Simulation summary

1. gas-phase dissociative electron attachment e⁻ + Sc(vinyl)Cl2 → Sc(vinyl)Cl + Cl⁻: PBE0-D3(BJ)//ωB97X-D3(BJ) (remark: not checked against measurements) thermodynamic threshold (T = 0 K) 1.69 eV